Simulation summary

compound, symmetry, method, net magnetization [μB per atom]
Zr6Co2Cu, I4/mcm, PBE, 0.00